Relaxed structures from a DFT study of a vacancy of In beside an adatom of H in free-standing monolayer InSe

They can include metastable forms and reference structures, such as a clean host or a free molecule. Learned potentials proposed many of the starting structures, and made any amorphous part.

A slab (HIn71Se72), relaxed in HSE06:
144
Lattice="24.2335 0 0 -12.1167 20.9868 0 0 0 21" pbc="T T F"
H -9.118 19.155 7.126
Se 4.07 2.362 8.063
Se 2.032 5.917 8.135
Se -10.043 19.728 8.114
Se 8.103 2.334 8.214
Se -2.045 5.875 8.189
Se 6.065 5.859 8.222
Se 0.009 9.374 8.247
Se -8.051 16.257 8.202
Se -4.003 16.31 8.241
Se -5.993 19.791 8.153
Se 20.197 2.224 8.345
Se -0.016 2.25 8.258
Se 12.146 2.325 8.281
Se 10.103 5.834 8.265
Se 14.14 5.813 8.296
Se 18.182 5.793 8.315
Se -4.045 9.332 8.272
Se 12.103 9.331 8.299
Se 16.149 9.315 8.291
Se 4.066 9.384 8.266
Se 8.083 9.352 8.289
Se -6.051 12.805 8.268
Se -1.997 12.841 8.272
Se 14.106 12.83 8.314
Se 2.063 12.872 8.305
Se 0.059 16.338 8.302
Se -1.958 19.815 8.252
Se 16.191 2.304 8.36
Se 6.11 12.902 8.366
Se 10.08 12.855 8.368
Se 12.013 16.35 8.362
Se 4.136 16.377 8.417
Se 2.115 19.825 8.355
Se 8.193 16.471 8.506
Se 6.256 19.837 8.505
In 4.112 0.056 9.319
In 1.955 3.501 9.258
In -1.938 3.495 9.386
In 6.039 3.499 9.418
In -0.002 6.998 9.432
In 8.111 -0.001 9.454
In 12.161 -0.001 9.541
In 10.104 3.493 9.502
In -4.016 6.99 9.522
In 4.02 7.013 9.463
In 8.072 6.999 9.509
In 12.116 6.987 9.538
In 16.162 6.978 9.547
In -2.018 10.5 9.514
In 2.03 10.515 9.519
In 14.131 10.479 9.549
In 18.178 10.478 9.536
In -4.029 13.985 9.514
In 0.018 14.001 9.546
In 16.17 13.956 9.528
In 14.166 17.377 9.468
In -6.043 17.476 9.451
In -1.993 17.488 9.513
In 14.151 3.486 9.563
In 18.225 3.472 9.595
In 6.073 10.525 9.553
In 10.091 10.493 9.572
In 4.062 14.017 9.613
In 12.109 13.999 9.606
In 2.056 17.498 9.607
Se 10.722 20.14 9.615
In 4.131 20.981 9.641
In 8.11 14.068 9.656
In 6.119 17.523 9.758
In 20.268 0.108 9.906
In 10.197 17.492 9.931
In 2.014 3.479 12.046
In 11.679 20.801 12.027
In 3.967 0.029 12.1
In 6.002 3.47 12.222
In 22.083 3.541 12.177
In -0.022 6.966 12.238
In -6.091 17.485 12.248
In 12.076 -0.002 12.339
In 10.067 3.486 12.301
In -4.036 6.992 12.324
In 3.985 6.953 12.264
In 8.047 6.972 12.307
In 12.099 6.979 12.338
In 16.145 6.989 12.344
In -2.029 10.484 12.313
In 2.001 10.476 12.317
In 6.032 10.458 12.35
In 14.13 10.469 12.347
In 18.168 10.483 12.334
In -4.051 13.987 12.313
In -0.015 13.983 12.345
In 16.15 13.979 12.329
In 14.09 17.392 12.258
In -2.043 17.486 12.311
In -4.097 20.979 12.254
In 14.113 3.492 12.361
In 18.169 3.496 12.401
In 10.079 10.466 12.37
In 4.014 13.972 12.41
In 12.11 13.969 12.411
In 1.991 17.481 12.404
In 4.006 20.975 12.444
In 8.045 13.971 12.46
In 6.036 17.475 12.56
In 20.051 0.03 12.676
In 10.032 17.349 12.693
Se -0.079 2.163 13.127
Se -10.325 19.868 13.123
Se 3.955 2.296 13.429
Se -6.184 19.839 13.442
Se 8.015 2.318 13.506
Se 1.967 5.731 13.473
Se -2.01 5.812 13.547
Se 6.011 5.783 13.51
Se -0.015 9.284 13.539
Se -8.093 16.339 13.542
Se -4.086 16.337 13.539
Se -2.095 19.824 13.549
Se 12.071 2.33 13.588
Se 16.125 2.347 13.646
Se 10.065 5.808 13.568
Se 14.119 5.829 13.602
Se 18.17 5.854 13.602
Se -4.042 9.326 13.58
Se 4.003 9.268 13.561
Se 8.053 9.286 13.598
Se 12.11 9.305 13.605
Se 16.153 9.32 13.599
Se -6.063 12.825 13.579
Se -2.043 12.817 13.577
Se 1.98 12.79 13.614
Se 14.155 12.797 13.606
Se -0.054 16.314 13.608
Se 1.947 19.821 13.644
Se 20.198 2.442 13.732
Se 6.019 12.764 13.655
Se 10.094 12.786 13.655
Se 3.969 16.287 13.703
Se 12.208 16.26 13.741
Se 5.927 19.797 13.849
Se 10.013 19.774 13.782
Se 7.98 16.218 13.874

A slab (HIn71Se72), relaxed in HSE06:
144
Lattice="24.2335 0 0 -12.1167 20.9868 0 0 0 21" pbc="T T F"
H -9.096 19.244 7.129
Se 4.015 2.414 8.24
Se -8.015 16.245 8.174
Se 12.034 16.303 8.239
Se -9.997 19.764 8.168
Se -5.959 19.806 8.174
Se 8.087 2.348 8.314
Se 12.143 2.334 8.343
Se 10.097 5.838 8.342
Se 12.11 9.324 8.342
Se 16.167 9.304 8.343
Se -6.025 12.774 8.305
Se -1.986 12.793 8.341
Se 14.128 12.81 8.313
Se -3.99 16.295 8.275
Se 0.045 16.311 8.341
Se -1.958 19.818 8.305
Se 16.2 2.319 8.415
Se 20.249 2.302 8.417
Se -1.973 5.743 8.421
Se 1.984 5.774 8.39
Se 6.044 5.849 8.362
Se 14.152 5.821 8.36
Se 18.209 5.798 8.414
Se -4.009 9.272 8.38
Se 0.012 9.278 8.41
Se 4.034 9.309 8.386
Se 8.072 9.331 8.352
Se 2.041 12.813 8.37
Se 6.072 12.839 8.386
Se 10.074 12.828 8.362
Se 4.088 16.338 8.41
Se 8.107 16.382 8.389
Se 2.083 19.823 8.38
Se 6.157 19.824 8.421
Se 0.038 1.906 9.248
Se 10.487 20.001 9.245
In 4.178 0.056 9.396
In 14.157 17.341 9.396
In -8.051 13.957 9.524
In -6.037 17.477 9.459
In -3.995 20.982 9.524
In 12.156 0.002 9.595
In 6.045 3.496 9.566
In 10.11 3.5 9.581
In 14.155 3.492 9.621
In 4.004 6.967 9.633
In 8.077 7 9.605
In 12.123 6.993 9.599
In 16.17 6.982 9.621
In -6.04 10.459 9.595
In -2.007 10.474 9.627
In 2.024 10.486 9.637
In 6.06 10.493 9.621
In 10.093 10.492 9.605
In 14.141 10.481 9.581
In -4.018 13.971 9.555
In 0.016 13.982 9.605
In 4.048 13.992 9.637
In 8.085 14.036 9.632
In 12.113 14.004 9.564
In -1.992 17.482 9.555
In 2.042 17.489 9.627
In 2.09 3.493 9.742
In 18.229 3.467 9.678
In -3.991 6.947 9.66
In 0.007 6.952 9.69
In 10.136 17.432 9.737
In 6.099 17.506 9.69
In 4.106 20.971 9.66
In 20.2 0.041 9.791
In 22.179 3.474 9.794
In 23.896 0.198 11.491
In 4.029 0.07 12.171
In 14.07 17.463 12.17
In -8.094 14.029 12.326
In -6.089 17.507 12.259
In -4.079 20.982 12.327
In 12.096 0.004 12.394
In 6.022 3.479 12.373
In 10.088 3.497 12.379
In 14.122 3.5 12.418
In 4.001 6.98 12.44
In 8.069 6.995 12.403
In 12.11 7 12.4
In 16.147 7.007 12.418
In -2.027 10.505 12.424
In 2.016 10.499 12.435
In 6.057 10.495 12.419
In 10.093 10.502 12.403
In 14.132 10.503 12.379
In 18.161 10.51 12.393
In -4.05 14.002 12.353
In -0.007 13.996 12.404
In 4.033 13.992 12.435
In 8.073 14.033 12.439
In 12.115 14.033 12.372
In -2.034 17.493 12.353
In 2.006 17.491 12.425
In 2.036 3.529 12.508
In 18.177 3.497 12.485
In -4.031 7.007 12.465
In -0.009 6.984 12.497
In 6.065 17.504 12.497
In 10.079 17.459 12.503
In 4.033 20.975 12.465
In 20.072 0.065 12.567
In 22.098 3.573 12.57
Se -10.415 20.005 12.839
Se -0.061 2.173 13.388
Se 10.206 19.955 13.384
Se -8.135 16.406 13.511
Se -6.158 19.829 13.511
Se 8.059 2.313 13.599
Se 6.05 5.805 13.641
Se 10.089 5.823 13.646
Se 12.119 9.338 13.646
Se 10.115 12.846 13.64
Se -6.086 12.869 13.605
Se -2.045 12.854 13.648
Se 14.144 12.852 13.599
Se -0.037 16.332 13.648
Se -4.093 16.355 13.565
Se -2.071 19.823 13.605
Se 4.056 2.252 13.659
Se 12.091 2.331 13.653
Se 16.122 2.335 13.694
Se 14.123 5.838 13.664
Se 18.156 5.858 13.694
Se -0.009 9.35 13.693
Se 4.04 9.326 13.676
Se 8.081 9.326 13.663
Se -4.061 9.365 13.676
Se 16.144 9.35 13.653
Se 2.004 12.835 13.681
Se 6.061 12.826 13.675
Se 4.016 16.321 13.692
Se 12.194 16.349 13.657
Se 1.977 19.822 13.676
Se 2.013 5.847 13.783
Se -2.036 5.898 13.812
Se 8.061 16.322 13.782
Se 5.992 19.802 13.811
Se 20.123 2.373 13.871

A slab (HIn71Se72, charge +1, net moment 1 μB), relaxed in HSE06:
144
Lattice="24.2335 0 0 -12.1167 20.9868 0 0 0 21" pbc="T T F"
H -9.265 19.153 6.964
Se 4.276 2.26 7.755
In 1.898 3.506 7.787
Se 2.017 6.158 7.943
Se 6.107 5.894 8.045
Se -10.097 19.723 8.032
Se -5.964 19.75 8.032
Se 8.181 2.331 8.079
Se 12.223 2.325 8.226
Se 10.148 5.841 8.177
Se 12.128 9.338 8.25
Se -0.015 9.376 8.236
Se 4.088 9.439 8.182
Se 8.105 9.382 8.21
Se -6.039 12.787 8.248
Se -1.991 12.835 8.25
Se -8.058 16.251 8.159
Se -3.985 16.293 8.186
Se -1.913 19.808 8.176
Se 14.191 5.808 8.272
Se -4.017 9.282 8.306
Se 16.173 9.298 8.282
Se 14.11 12.831 8.282
Se 2.073 12.892 8.263
Se 6.13 12.941 8.319
Se 10.089 12.876 8.331
Se 0.088 16.345 8.265
Se 2.175 19.84 8.347
Se 16.303 2.307 8.411
Se -2.003 5.714 8.366
Se 18.24 5.762 8.393
Se 4.172 16.41 8.41
Se 11.997 16.375 8.375
Se 8.217 16.512 8.529
Se 20.444 2.261 8.596
Se 6.339 19.888 8.603
In 4.118 0.017 9.14
In 6.104 3.523 9.212
In 4.091 7.046 9.313
In -3.984 20.98 9.326
In 10.158 3.494 9.407
In 8.108 7.014 9.391
In 14.176 17.384 9.436
In -6.026 17.462 9.381
In 12.189 0 9.49
In 14.204 3.487 9.545
In 0.017 7.025 9.455
In 12.145 6.991 9.481
In -6.046 10.469 9.533
In -2.013 10.519 9.527
In 2.039 10.531 9.457
In 10.112 10.503 9.515
In 14.145 10.479 9.519
In 6.1 10.559 9.482
In 16.176 13.95 9.495
In -4.021 13.986 9.488
In 0.026 14.011 9.513
In -1.979 17.488 9.455
In -3.997 6.984 9.614
In 16.181 6.975 9.56
In 4.076 14.034 9.576
In 12.117 13.997 9.585
In 8.127 14.083 9.635
In 2.073 17.507 9.588
In 18.304 3.461 9.7
In 4.161 20.982 9.691
In 6.139 17.534 9.791
Se 10.758 20.202 9.796
Se 0.597 2.624 9.953
In -1.985 3.634 9.977
In 10.214 17.497 9.987
In 20.302 0.105 10.097
In -8.185 20.967 11.914
In 5.986 3.511 12.007
In 4.006 6.94 12.106
In -4.118 20.982 12.123
In 10.042 3.488 12.204
In 8.047 6.973 12.192
In 14.08 17.401 12.231
In -6.101 17.488 12.178
In 11.641 20.774 12.248
In 12.055 0 12.287
In 1.625 3.326 12.273
In 14.081 3.493 12.342
In -0.095 7.01 12.259
In 12.093 6.981 12.282
In 6.028 10.447 12.277
In -2.045 10.515 12.324
In 1.995 10.482 12.253
In 10.079 10.462 12.314
In 14.125 10.472 12.319
In 18.154 10.502 12.332
In -4.06 14.004 12.288
In -0.022 13.991 12.313
In 16.142 13.985 12.297
In -2.056 17.495 12.254
In -4.054 7.017 12.422
In 16.127 6.998 12.357
In 8.035 13.945 12.438
In 4.009 13.965 12.373
In 12.107 13.958 12.391
In 1.977 17.48 12.384
In 18.124 3.487 12.509
In 3.977 20.965 12.489
In 6.016 17.455 12.591
In 21.969 3.544 12.733
In 10.005 17.324 12.749
In 20.014 0.007 12.862
Se 3.87 2.313 13.13
Se -10.284 19.881 13.136
Se 1.95 5.696 13.306
Se -6.223 19.877 13.315
Se 7.936 2.335 13.351
Se 5.993 5.763 13.374
Se 12.017 2.334 13.533
Se 10.037 5.804 13.477
Se 3.989 9.215 13.457
Se -0.008 9.317 13.534
Se 8.043 9.263 13.516
Se -8.094 16.355 13.496
Se -4.102 16.364 13.492
Se -2.141 19.846 13.469
Se -0.24 2.065 13.624
Se 14.089 5.83 13.582
Se 12.099 9.299 13.56
Se 16.14 9.334 13.594
Se -4.057 9.374 13.611
Se 6.002 12.731 13.614
Se -6.072 12.848 13.559
Se -2.05 12.848 13.567
Se 1.975 12.778 13.57
Se 10.09 12.768 13.625
Se 14.156 12.798 13.582
Se -0.079 16.322 13.572
Se 1.895 19.815 13.636
Se 16.052 2.343 13.686
Se 18.14 5.87 13.661
Se 3.939 16.263 13.695
Se 12.219 16.252 13.726
Se -2.017 5.955 13.764
Se 7.955 16.17 13.89
Se 9.966 19.7 13.945
Se 5.86 19.752 13.929
Se 20.009 2.392 14.036

A slab (HIn71Se72, charge -1, net moment 1 μB), relaxed in HSE06:
144
Lattice="24.2335 0 0 -12.1167 20.9868 0 0 0 21" pbc="T T F"
Se -7.982 16.221 7.133
Se -10.016 19.778 7.226
Se -5.931 19.802 7.16
Se 4.025 2.45 7.288
Se -3.972 16.291 7.308
Se 12.022 16.261 7.264
Se 12.158 2.335 7.427
Se 8.101 2.353 7.369
Se 10.11 5.833 7.414
Se 14.166 5.813 7.448
Se 6.058 5.858 7.413
Se 4.036 9.327 7.435
Se 8.076 9.323 7.416
Se 12.12 9.308 7.409
Se 16.178 9.289 7.416
Se -6.021 12.766 7.359
Se -1.982 12.792 7.401
Se 2.039 12.819 7.439
Se 6.058 12.828 7.435
Se 10.073 12.799 7.405
Se 14.136 12.789 7.356
Se 0.052 16.318 7.407
Se -1.951 19.827 7.371
Se 16.217 2.324 7.51
Se -1.97 5.733 7.548
Se 2.005 5.814 7.473
Se 18.221 5.788 7.506
Se -4.005 9.27 7.455
Se 0.011 9.287 7.478
Se 4.082 16.341 7.475
Se 8.087 16.341 7.468
Se 2.092 19.829 7.466
Se 20.279 2.306 7.59
Se 6.181 19.845 7.572
Se 0.074 2.166 7.877
Se 10.319 19.869 7.869
In 4.177 0.033 8.335
In 14.197 17.349 8.312
In -6.04 17.479 8.448
In 6.058 3.502 8.614
In 14.151 10.47 8.643
In -8.049 13.974 8.55
In -4.017 13.976 8.603
In 12.12 13.972 8.599
In -1.994 17.485 8.609
In -4.011 20.98 8.569
In 12.154 0.002 8.676
In 10.115 3.496 8.654
In 14.164 3.49 8.715
In 4.032 6.995 8.693
In 8.084 6.993 8.671
In 12.131 6.983 8.677
In 16.183 6.976 8.708
In -6.035 10.461 8.665
In -2.004 10.479 8.699
In 2.025 10.488 8.703
In 6.061 10.486 8.68
In 10.1 10.473 8.667
In 0.012 13.988 8.669
In 4.047 13.992 8.702
In 8.08 13.982 8.683
In 10.139 17.396 8.747
In 2.04 17.49 8.704
In 2.137 3.542 8.842
In 18.228 3.476 8.795
In -3.989 6.957 8.754
In 0.018 6.971 8.781
In 6.088 17.489 8.765
In 4.095 20.984 8.761
In 20.269 0.033 8.908
In -2.01 3.48 8.974
In -11.693 20.799 8.971
In 3.951 0.108 11.107
In 14.029 17.502 11.076
In -6.124 17.528 11.254
In 6.003 3.477 11.422
In 14.14 10.498 11.444
In -4.065 14.022 11.402
In 12.123 14.003 11.407
In -8.115 14.075 11.357
In -2.06 17.502 11.409
Se -10.747 20.15 11.387
In -4.14 20.984 11.376
In 12.07 0.003 11.478
In 10.078 3.49 11.455
In 14.126 3.498 11.516
In 4.014 6.994 11.496
In 8.067 6.982 11.472
In 12.114 6.991 11.479
In 16.158 7.004 11.51
In -6.077 10.531 11.465
In -2.032 10.52 11.499
In 2.014 10.504 11.505
In 6.053 10.482 11.481
In 10.1 10.484 11.468
In -0.021 14.006 11.472
In 4.027 13.991 11.504
In 8.063 13.961 11.487
In 10.071 17.384 11.54
In 1.991 17.492 11.505
In 16.122 0.004 11.565
In 1.928 3.496 11.637
In 18.192 3.505 11.601
In -4.024 7.018 11.556
In -0.001 7.004 11.589
In 6.044 17.482 11.566
In 20.127 0.065 11.692
In -1.954 3.505 11.764
Se -8.2 16.481 12.503
Se -6.268 19.841 12.508
Se -6.114 12.909 12.649
Se 14.151 12.86 12.646
Se -4.142 16.383 12.597
Se 12.221 16.355 12.65
Se 4.03 2.225 12.669
Se 8.037 2.307 12.657
Se 12.083 2.33 12.736
Se 6.047 5.796 12.705
Se 10.089 5.817 12.721
Se 4.042 9.336 12.746
Se 8.081 9.319 12.726
Se 12.127 9.336 12.717
Se 16.147 9.358 12.729
Se 1.994 12.846 12.746
Se 6.05 12.81 12.748
Se 10.126 12.834 12.701
Se -2.067 12.877 12.711
Se -0.063 16.344 12.715
Se -2.121 19.83 12.66
Se 0.011 2.261 12.785
Se 16.129 2.34 12.805
Se 14.127 5.839 12.753
Se 2.043 5.878 12.829
Se 18.165 5.864 12.799
Se -4.069 9.389 12.753
Se -0.012 9.38 12.773
Se 4.003 16.316 12.776
Se 8.055 16.263 12.81
Se 1.957 19.82 12.765
Se -2.035 5.922 12.885
Se 10.048 19.733 12.902
Se 5.999 19.799 12.861
Se 20.162 2.368 12.954
H 9.1 19.156 13.867

A slab (HIn71Se72, charge -1, net moment 1 μB), relaxed in HSE06:
144
Lattice="24.2335 0 0 -12.1167 20.9868 0 0 0 21" pbc="T T F"
H -9.112 19.225 7.262
Se 4.058 2.349 8.225
Se 2.036 5.88 8.235
Se -10.059 19.786 8.238
Se 8.095 2.338 8.284
Se 12.135 2.332 8.309
Se 16.179 2.32 8.342
Se 20.2 2.291 8.304
Se 6.064 5.846 8.291
Se 10.105 5.834 8.305
Se 14.144 5.823 8.317
Se 18.184 5.814 8.322
Se -2.025 5.851 8.259
Se -4.039 9.331 8.303
Se 8.083 9.337 8.314
Se 12.115 9.328 8.318
Se 16.157 9.32 8.313
Se 0.005 9.351 8.297
Se 4.055 9.354 8.305
Se -6.052 12.817 8.302
Se -2.011 12.836 8.305
Se 2.034 12.844 8.316
Se 10.089 12.835 8.345
Se 14.127 12.82 8.319
Se 6.077 12.851 8.341
Se -8.071 16.298 8.292
Se -4.03 16.323 8.296
Se 0.019 16.33 8.315
Se 12.08 16.319 8.317
Se 8.097 16.36 8.349
Se -6.03 19.816 8.272
Se -1.991 19.82 8.296
Se 2.059 19.824 8.335
Se 0.019 2.228 8.362
Se 4.07 16.34 8.36
Se 6.127 19.815 8.356
Se 10.447 19.991 8.996
In 1.947 3.488 9.439
In 8.1 0.007 9.533
In 4.087 0.057 9.517
In -1.933 3.452 9.466
In 6.044 3.5 9.519
In 0.003 6.981 9.51
In 4.02 6.999 9.536
In -6.057 17.49 9.541
In 12.143 0.001 9.562
In 10.107 3.497 9.551
In 14.158 3.488 9.572
In 18.234 3.471 9.58
In -4.01 6.981 9.551
In 8.077 6.998 9.555
In 12.124 6.991 9.565
In 16.173 6.982 9.567
In -6.051 10.484 9.561
In -2.017 10.494 9.552
In 2.025 10.501 9.555
In 6.065 10.507 9.572
In 10.097 10.496 9.578
In 14.14 10.487 9.567
In -4.035 13.992 9.554
In 0.008 13.996 9.565
In 4.049 14.001 9.59
In 8.087 14.038 9.604
In 12.113 14.006 9.585
In 16.161 13.971 9.559
In 14.122 17.422 9.562
In -2.01 17.491 9.554
In 2.034 17.495 9.586
In 6.094 17.508 9.631
In 4.102 20.974 9.594
In 20.262 0.009 9.659
In 10.102 17.521 9.667
In 11.95 20.928 11.83
In 1.995 3.501 12.232
In 3.981 0.002 12.309
In 8.057 0 12.332
In 6.026 3.483 12.319
In 10.09 3.493 12.349
In 22.18 3.51 12.265
In -0.005 6.974 12.316
In 4.008 6.978 12.335
In -6.074 17.495 12.338
In 12.11 0 12.36
In 20.13 0.017 12.443
In 14.142 3.491 12.37
In 18.207 3.485 12.381
In -4.021 6.988 12.351
In 8.066 6.988 12.353
In 12.117 6.989 12.364
In 16.165 6.989 12.364
In -6.055 10.489 12.359
In -2.02 10.489 12.35
In 2.015 10.487 12.354
In 6.05 10.484 12.368
In 10.092 10.49 12.375
In 14.139 10.487 12.365
In -4.042 13.992 12.353
In -0.003 13.99 12.364
In 4.033 13.986 12.387
In 8.065 14.008 12.407
In 12.118 14.004 12.386
In 16.153 13.99 12.359
In 10.058 17.432 12.449
In -2.026 17.491 12.352
In 2.013 17.489 12.383
In 6.067 17.495 12.439
In 14.111 17.493 12.358
In 4.051 20.972 12.397
Se -0.024 2.239 13.362
Se -10.209 19.864 13.426
Se 10.109 19.83 13.539
Se 4.004 2.33 13.554
Se 8.059 2.331 13.581
Se 12.107 2.332 13.613
Se 16.156 2.334 13.626
Se -2.01 5.826 13.597
Se 2.002 5.806 13.583
Se 6.042 5.815 13.582
Se 10.09 5.824 13.607
Se 14.137 5.828 13.618
Se 18.182 5.838 13.614
Se -4.037 9.329 13.608
Se -0.004 9.313 13.588
Se 4.029 9.311 13.605
Se 8.072 9.314 13.62
Se 12.117 9.321 13.62
Se 16.159 9.325 13.616
Se -6.058 12.826 13.609
Se -2.026 12.825 13.608
Se 2.006 12.815 13.624
Se 6.046 12.805 13.637
Se 10.097 12.818 13.63
Se 14.144 12.815 13.618
Se -8.083 16.326 13.594
Se -4.053 16.329 13.596
Se -0.019 16.322 13.62
Se 4.016 16.313 13.646
Se -6.094 19.833 13.564
Se -2.041 19.825 13.598
Se 1.997 19.823 13.63
Se 20.21 2.373 13.67
Se 8.035 16.287 13.738
Se 12.144 16.304 13.672
Se 6.012 19.807 13.725

A slab (HIn71Se72, charge -2), relaxed in HSE06:
144
Lattice="24.2335 0 0 -12.1167 20.9868 0 0 0 21" pbc="T T F"
H -9.148 19.278 7.281
Se 0.013 2.313 8.153
Se 8.071 2.337 8.249
Se 12.11 2.336 8.239
Se 16.151 2.334 8.219
Se 20.196 2.332 8.174
Se 6.053 5.83 8.246
Se 10.093 5.833 8.245
Se 14.132 5.833 8.235
Se 18.172 5.834 8.219
Se -2.031 5.859 8.192
Se 2.035 5.858 8.206
Se -4.051 9.346 8.225
Se -0.005 9.347 8.225
Se 4.04 9.339 8.236
Se 8.075 9.33 8.247
Se 12.113 9.331 8.245
Se 16.149 9.333 8.24
Se -6.07 12.839 8.245
Se -2.034 12.84 8.239
Se 2.009 12.832 8.233
Se 6.051 12.82 8.236
Se 10.095 12.83 8.246
Se 14.13 12.83 8.249
Se -0.019 16.33 8.238
Se 4.02 16.319 8.225
Se 8.061 16.296 8.204
Se -2.036 19.826 8.245
Se 2 19.824 8.226
Se 6.03 19.817 8.19
Se 10.127 19.821 8.157
Se 4.034 2.31 8.268
Se -8.106 16.345 8.307
Se -4.063 16.338 8.258
Se 12.135 16.336 8.263
Se -10.106 19.827 8.258
Se -6.091 19.837 8.306
In -1.92 3.429 9.382
In 1.89 3.453 9.43
In -0.005 6.975 9.447
In 6.075 17.505 9.447
In 10.072 17.62 9.425
In 8.189 20.937 9.381
In 8.068 0.011 9.511
In 12.114 0 9.488
In 6.025 3.494 9.503
In 10.09 3.497 9.496
In 14.151 3.491 9.481
In 18.224 3.471 9.452
In -4.019 6.985 9.463
In 4.009 6.993 9.488
In 8.063 6.994 9.497
In 12.117 6.996 9.493
In 16.17 6.987 9.481
In -6.059 10.498 9.489
In -2.025 10.493 9.479
In 2.012 10.494 9.482
In 6.048 10.5 9.495
In 10.092 10.507 9.497
In 14.134 10.501 9.496
In -4.051 14.001 9.5
In -0.007 13.997 9.487
In 4.036 13.999 9.482
In 8.067 14.02 9.488
In 12.105 14.023 9.502
In 16.142 13.994 9.511
In -6.076 17.501 9.545
In -2.033 17.496 9.5
In 2.018 17.496 9.478
In 4.061 20.977 9.463
In 4.011 0.04 9.617
In 14.088 17.493 9.614
In -11.969 20.915 11.614
In -1.964 3.453 12.192
In 1.943 3.475 12.235
In 18.221 3.473 12.249
In 10.082 17.565 12.23
In 8.147 20.962 12.189
In 8.074 0.003 12.308
In 12.127 0 12.286
In 6.024 3.485 12.299
In 10.091 3.496 12.294
In 14.155 3.49 12.278
In -4.017 6.975 12.261
In -0.004 6.973 12.253
In 4.012 6.987 12.284
In 8.063 6.994 12.294
In 12.119 6.995 12.29
In 16.173 6.984 12.278
In -6.052 10.487 12.286
In -2.02 10.485 12.277
In 2.014 10.49 12.281
In 6.049 10.5 12.292
In 10.092 10.508 12.294
In 14.136 10.501 12.294
In -8.082 13.995 12.308
In -4.042 13.992 12.299
In 0 13.993 12.286
In 4.041 14 12.281
In 8.074 14.022 12.285
In 12.112 14.028 12.298
In -6.067 17.496 12.341
In -2.02 17.493 12.299
In 2.027 17.496 12.277
In 6.078 17.506 12.252
In 4.071 20.98 12.26
In -10.106 17.585 12.421
In -8.165 20.944 12.423
Se -0.011 2.248 13.423
Se 10.173 19.875 13.411
Se 12.123 2.336 13.535
Se 16.172 2.331 13.514
Se 20.221 2.317 13.476
Se 4.009 2.359 13.543
Se -2.016 5.809 13.499
Se 2.008 5.83 13.527
Se 6.049 5.834 13.542
Se 10.096 5.834 13.543
Se 14.141 5.828 13.533
Se 18.185 5.817 13.515
Se -4.037 9.318 13.529
Se -0.004 9.321 13.521
Se 4.033 9.332 13.54
Se 8.073 9.33 13.543
Se 12.114 9.328 13.543
Se 16.157 9.321 13.535
Se -6.055 12.814 13.549
Se -2.017 12.821 13.538
Se 2.018 12.828 13.534
Se 6.054 12.831 13.54
Se 10.09 12.833 13.542
Se 0.006 16.326 13.538
Se 4.044 16.332 13.52
Se 8.073 16.336 13.527
Se 12.078 16.335 13.543
Se -2.006 19.826 13.548
Se 2.031 19.826 13.528
Se 6.081 19.83 13.5
Se 8.076 2.342 13.551
Se 14.128 12.823 13.551
Se -8.067 16.298 13.578
Se -4.025 16.316 13.563
Se -6.028 19.826 13.581
Se -10.083 19.81 13.719
